{"compound": "free pair of neutral beryllium and bromine atoms", "system": "lowest electronic state found, head-on collision, by centre-of-mass energy", "method": "scalar-relativistic CCSD(T)", "remark": "not checked against measurements", "apsis of the collision at 1000 eV [angstrom]": 0.3262, "apsis of the collision at 3000 eV [angstrom]": 0.1929}
{"compound": "free pair of neutral oxygen and bismuth atoms", "system": "lowest electronic state found, head-on collision, by centre-of-mass energy", "method": "scalar-relativistic CCSD(T)", "remark": "not checked against measurements; lacks spin-orbit coupling, which matters here", "apsis of the collision at 1 eV [angstrom]": 1.536, "apsis of the collision at 3 eV [angstrom]": 1.484, "apsis of the collision at 10 eV [angstrom]": 1.367, "apsis of the collision at 30 eV [angstrom]": 1.201, "apsis of the collision at 100 eV [angstrom]": 0.964}
{"compound": "free pair of neutral phosphorus and potassium atoms", "system": "lowest electronic state found, head-on collision, by centre-of-mass energy", "method": "scalar-relativistic PBE0", "remark": "not checked against measurements", "apsis of the collision at 1 eV [angstrom]": 2.100, "apsis of the collision at 3 eV [angstrom]": 1.844, "apsis of the collision at 10 eV [angstrom]": 1.502, "apsis of the collision at 30 eV [angstrom]": 1.232, "apsis of the collision at 100 eV [angstrom]": 0.957, "apsis of the collision at 300 eV [angstrom]": 0.678}
{"compound": "free pair of neutral lithium and scandium atoms", "system": "lowest electronic state found, head-on collision, by centre-of-mass energy", "method": "scalar-relativistic PBE0", "remark": "not checked against measurements", "apsis of the collision at 1 eV [angstrom]": 1.825, "apsis of the collision at 3 eV [angstrom]": 1.506, "apsis of the collision at 10 eV [angstrom]": 1.176, "apsis of the collision at 30 eV [angstrom]": 0.919, "apsis of the collision at 100 eV [angstrom]": 0.634, "apsis of the collision at 300 eV [angstrom]": 0.419}